Computed values

Compound  System  Functional  Remark  Overall activation energy (maximum energy increase from any state to any later state, including desorption) [eV]
β-Si₃N₄(0001) terminated with 6.0 NH₂ and 6.0 NH groups per nm²  reaction Ta-N-H* + AlCl3 → Ta-N-AlCl2* + HCl (next cycle's ligand exchange; following N-H* + TaCl5 → N-TaCl4* + HCl and then N-TaCl4* + NH3 → N-TaCl3(NH2)* + HCl and then N-TaCl3(NH2)* + NH3 → N-TaCl2(NH2)2* + HCl and then N-TaCl2(NH2)2* + NH3 → N-TaCl(NH2)3* + HCl and then N-TaCl(NH2)3* + NH3 → N-Ta(NH2)4* + HCl; the grafted Ta is bonded to one NH of the surface), simulation cell of area 1.50 nm²  RPBE//r2SCAN+rVV10  r2SCAN+rVV10 missed its lab check on barriers; a higher saddle may lie on the way; a lower path may exist; the path ends above the lowest product, and the step's own rise may be far lower  1.65
α-cristobalite SiO₂(101) surface with 4.9 single silanol groups/nm²  reaction Sn-O-H* + Zr(NMe2)4 → Sn-O-Zr(NMe2)3* + HNMe2 (next cycle's ligand exchange; following O-H* + SnCl4 → O-SnCl3* + HCl and then O-SnCl3* + H2O → O-SnCl2(OH)* + HCl and then O-SnCl2(OH)* + H2O → O-SnCl(OH)2* + HCl and then O-SnCl(OH)2* + H2O → O-Sn(OH)3* + HCl; the grafted Sn is bonded to one O and one OH of the surface), simulation cell of area 1.63 nm²  HSE06-D3(BJ)//r2SCAN+rVV10 with a ωB97M-V cluster correction  r2SCAN+rVV10 missed its lab check on barriers; no saddle was found; the barrier from the intact adsorbed state is unknown; the starting surface has a lower form  1.28